Computed values

| Crystal | Space group | Method | Enthalpy of formation [eV/atom] |
|---|---|---|---|
| Cs2MgSi | Cmcm, no. 63 | PET-OMat-S (machine-learned potential) | 0.07 |